compound & space group & system & theory & remark & ionization potential [eV] \\
\hline
MgSnGe$_2$O$_6$ & R3 & 2D sheet, 1 layer & DFT (LDA) & doubtful & 6.17 \\